Calculated properties

Calculations on a-Ta₀.₇₁Hf₀.₂₉O₂.₃₅₅ with r²SCAN+rVV10 (remark: a learned potential made the glass) yield a gravimetric density of 8.052 g/cm³, a Young's modulus of elasticity of 106.365 GPa, a ⟨CN_cation⟩ of 5.935, an average nearest-neighbor bond length of 2.009 Å and a formation energy E_f of -3.202 eV atom⁻¹.
With a learned potential, we obtain for a-Ge₁₃Sb₂₃Se₆₄ a specific mass of 4.698 g/cm³ and a number density (ρN) of 32.155 atoms/nm³.
Calculations on a-Ga₈S₁₂.₈Sb₇Se₇₂.₂ with a learned potential yield a specific mass of 4.166 g/cm³ and a number density (ρN) of 33.340 atoms/nm³.
Calculations on Fe₇₈P₁₂Ta₁₀ amorphous alloy with r2SCAN meta-GGA (remark: a learned potential made the glass) yield a specific mass of 8.69 g/cm³.
With r²SCAN+rVV10, we obtain for amorphous Ge19Ga11Te58Se12 (remark: a learned potential made the glass) a gravimetric density of 5.263 g/cm³, a Young's modulus of elasticity of 22.137 GPa, a mean coordination number ⟨r⟩ of 2.770, an average nearest-neighbor bond length of 2.630 Å and a formation energy E_f of -0.085 eV atom⁻¹.
Calculations on a-In₀.₇₈Ga₀.₁₃Hf₀.₀₉O₁.₅₄₅ with r²SCAN+rVV10 (remark: a learned potential made the glass) yield a specific mass of 6.97 g/cm³.
With r²SCAN+rVV10, we obtain for a-Hf₀.₅₇Si₀.₄₃OxNy (N/(N+O) = 0.12) (remark: a learned potential made the glass) a specific mass of 6.57 g/cm³.
With r2SCAN meta-GGA, we obtain for B₁₅Fe₆₄Ni₂₁ amorphous alloy (remark: a learned potential made the glass) a gravimetric density of 7.669 g/cm³, a mean coordination number ⟨r⟩ of 12.228, an average nearest-neighbor bond length of 2.480 Å and a formation energy E_f of 0.029 eV atom⁻¹.
Calculations on amorphous Sn69Al19In12 oxide with r²SCAN+rVV10 (remark: a learned potential made the glass) yield a gravimetric density of 6.129 g/cm³, a Young's modulus of elasticity of 136.124 GPa, a ⟨CN_cation⟩ of 5.659, an average nearest-neighbor bond length of 2.042 Å and a formation energy E_f of -1.981 eV atom⁻¹.
With r²SCAN+rVV10, we obtain for amorphous Sn46Zn22In16W16 oxide (remark: a learned potential made the glass) a gravimetric density of 6.533 g/cm³, a Young's modulus of elasticity of 97.905 GPa, a ⟨CN_cation⟩ of 5.384, an average nearest-neighbor bond length of 2.033 Å and a formation energy E_f of -1.831 eV atom⁻¹.
Calculations on a-Ag₁₁Ge₆Te₈₃ with r²SCAN+rVV10 (remark: a learned potential made the glass) yield a gravimetric density of 6.147 g/cm³, a Young's modulus of elasticity of 24.564 GPa, a mean coordination number ⟨r⟩ of 2.968, an average nearest-neighbor bond length of 2.840 Å and a formation energy E_f of 0.082 eV atom⁻¹.
With r²SCAN+rVV10, we obtain for a-In₀.₇₄Si₀.₂Ga₀.₀₆O₁.₆ (remark: a learned potential made the glass) a gravimetric density of 5.909 g/cm³, a Young's modulus of elasticity of 94.523 GPa, a ⟨CN_cation⟩ of 5.152, an average nearest-neighbor bond length of 2.056 Å and a formation energy E_f of -2.063 eV atom⁻¹.